Simulation summary

zinc-blende SiC, H interstitial, 3C polytype, charge state 0, S = 1/2, approximately Cs symmetry by HSE06 (remark: this charge is never the stable one; the cell is far too small for this state) => total spin-up minus spin-down population of the C atoms 0.22 electrons, total spin-up minus spin-down population of the H atoms 0.02 electrons, total spin-up minus spin-down population of the Si atoms 0.77 electrons
diamond (C), substitutional Cu, q = -2, S = 1/2, approximate Cs symmetry by r²SCAN on HSE06 geometries => total spin-up minus spin-down population of the C atoms 0.64 electrons, total spin-up minus spin-down population of the Cu atoms 0.36 electrons